Simulation summary

When randomly placed Ti atoms on Cu sites in Cu (space group Fm-3m) (5.8 per 100 lattice sites) is calculated with DFT (PBEsol), the density of states at the Fermi level is 0.43 states/(eV atom).

We ran r2SCAN meta-GGA on a freestanding 0.29-nm-thick (110)-oriented thin film of Ta2Si (space group I4/mcm, tetragonal) (atomic layers: 3, termination: Ta on Si (both surfaces), as-cut outer layer spacing: 0.75 Å) (remark: the relaxation wasn't fully converged; magnetic here, unlike the bulk, perhaps spuriously; functionals differ widely on its moments) and found that its density of states at the Fermi level is 0.818 states/(eV atom).